Computed values

Calculations on SiMe3Cl adsorbed on Si0.5Ge0.5(100)-(2×1), with one Cl on each dimer atom (coverage 0.82 per nm², intact) with r²SCAN+rVV10 (remark: one random arrangement of the alloy) yield a shortest nonbonded distance from adsorbate Cl to surface Cl of 3.48 Å.